DFT results

NaZn3BO5 (P1) by hybrid DFT (HSE06) → calculated band gap 3.91 eV
BiSbI2 (#12) by r2SCAN+rVV10 → maximum eigenvalue of the hole effective-mass tensor 0.95 m_0, energy separation between the highest and second-highest valence bands at the VBM k-point 0.66 eV, minimum CB to CB+1 separation ΔE_min around the CBM 0.23 eV, minimum energy spacing between the highest and second-highest valence bands near the band edge 0.53 eV
Li2IrSn (#216) by DFT (r2SCAN) → volume 15.2 Å³/atom
RbNaTa2O6 (#38) by DFT (r2SCAN) → optical permittivity ε_opt 4.74, minimum optical vibrational frequency 60 1/cm, maximum phonon frequency ω_max at Γ (with NAC) 906 1/cm, in-phase vibration frequency of Na and its periodic replicas 129 1/cm
Rb2GaCl7 (#11) by DFT (r2SCAN) → volume 31.4 Å³/atom
GaTeBr3Cl4 (#8) by r2SCAN+D4 → ρ_calc 3.13 g/cm3, E_compound − E_competing phases 2 meV/atom
Y3CdC (#221) by r2SCAN+rVV10 → formation energy from the elements -0.44 eV per atom
La2SnS4 (#122) by r2SCAN+rVV10 → lowest optical phonon frequency ω_opt(Γ) -55 1/cm, maximum phonon frequency ω_max at Γ (with NAC) 292 1/cm